1. V<sub>2</sub>RhPd<sub>2</sub> in I4/mmm, (110) surface plane, 7.6 Å film: HSE06 density of states within about 0.2 eV of the Fermi level 0.614 states/eV per atom
2. AuGaS2 in R-3m, (11-20) surface, 7.2 Å film: optB88-vdW (remark: doubtful: it includes the strain energy of another functional's geometry) surface energy 0.33 J/m2
3. VRh in P4/mmm: HSEsol density of states within about 0.4 eV of the Fermi level 0.780 states/eV per atom
4. BaHfSe<sub>3</sub> in Cmcm, (001) surface plane, 7.8 Å film: PBEsol electron affinity 3.41 eV
5. Sc<sub>2</sub>Ge in P4/nmm, (001) surface plane, 14.8 Å film: HSE06 (remark: doubtful: it includes the strain energy of another functional's geometry) surface energy 0.99 J/m2
6. Ru<sub>2</sub>Ni<sub>3</sub>Si<sub>5</sub> in Cmmm: HSE06 formation energy -0.48 eV/atom
7. Pt<sub>8</sub>Al, slab model of the (100) surface, about 8 Å thick ({110} on the underlying cubic axes): TM calculated band gap 0.00 eV
8. CdBi<sub>2</sub>PbO<sub>6</sub> in R3, nitrogen-for-oxygen substitution (site 1 of 2), 1 in 24: PBEsol calculated gap between filled and empty levels 0.258 eV